formula; symmetry; method; wavelength (dip in reflectance) [nm]; reflectance (dip in reflectance) [%]
MoSi2-type Zr2Pd; -; r2SCAN; 480; 57
cubic YCo4In; F-43m; r2SCAN; 650; 52
MgHfRuIr; F-43m; r2SCAN; 470; 33
tetragonal La2NiAu3Al4; P-4m2; r2SCAN; 580; 48
orthorhombic V2RuB2; Cmmm; r2SCAN; 510; 56
La4CoInBi; Cmcm; r2SCAN; 470; 40
hexagonal La2RhAs2; P63/mmc; r2SCAN+rVV10; 440; 31
tetragonal Au2InGa3; P-4m2; r2SCAN; 690; 60
NiAuS2; R-3m; r2SCAN; 410; 33
tetragonal La2Au4Al3Si; P-4m2; r2SCAN; 630; 50
hexagonal HfRuC; P-62m; r2SCAN; 700; 45
Mn2TiGa; Fm-3m; r2SCAN; 420; 42
monoclinic Ca2PtGe2; C2/m; r2SCAN; 520; 40
tetragonal Sc2RhIn8; P4/mmm; r2SCAN; 400; 55
Ca2PdGe; Amm2; r2SCAN; 450; 41
orthorhombic LaSn; Cmcm; r2SCAN; 500; 42